Simulation summary

According to DFT (r2SCAN), chromium phosphide (Cr3P) (I-4) (remark: doubtful) has a density of states within about 0.4 eV of the Fermi level of 0.886 states/eV per atom.
At the revTPSS level, MgInAl10 (C2/m) shows a density of states within about 0.4 eV of the Fermi level of 0.387 states/eV per atom.